Computed values

ordered SbTe0.5Se2.5 [No. 63] by r²SCAN+rVV10 -> density 5.01 g/cm³, energy above competing phases 125 meV/atom, cohesive energy 2.76 eV/atom, states at Fermi level 0.16 per eV per atom
Fe3Rh4Si (01-15) [No. 166] by r2SCAN -> work function 4.5 eV
Mg8ScIr7F48 [No. 148] by r2SCAN -> bulk modulus 29 GPa
Pt2Ge5 [No. 15] by LDA -> shear modulus 56 GPa, Young's modulus 148 GPa
Th2Al3Si [No. 25] by r2SCAN -> net moment 0.0 μB per atom
RbNdW2O8 [C2/c] by r2SCAN -> energy of formation -2.8 eV per atom
BaSn3O4 [No. 190], temperature: 300 by PET-MAD, anharmonic (SCPH), static frequency at 300 K, on a structure that the potential relaxed and DFT didn't -> static frequency of the lowest optical mode at Γ at 300 K by SCPH in a learned potential 61 cm⁻¹
Zn2SnGeP4 [No. 82] by the study of doping limits (r²SCAN, against HSE06's band edges) -> n-type doping limit below the conduction-band bottom 0.40 eV, p-type doping limit above the valence-band top -0.03 eV
SrNb8O14 [No. 55], interstitial O by the study of a defect (r²SCAN, against HSE06's band edges) -> defect's formation energy in mid-gap, under the growth that favours it 2.32 eV, interstitial's formation energy in mid-gap, from its element -1.37 eV
CaHg7Zn8S16 [P1] by r²SCANh -> energy of formation -0.7 eV per atom
CuSn8Ge15O48 [No. 1] by r2SCAN -> energy of formation -1.7 eV per atom
Zr4AlSnC2 [P-6m2], (0001) surface, sites: 1 by RPA, on RPBE's structures -> adsorption energy of H in the RPA -1.44 eV